Calculated properties

Nb2Ge3 (C2/m)
functional: r²SCAN
mean distance from the Nb site to its 12 nearest neighbours: 2.911 Å

Nb3Ni2AgAl15 (Cm)
functional: r²SCAN
mean distance from the Nb site to its 12 nearest neighbours: 2.876 Å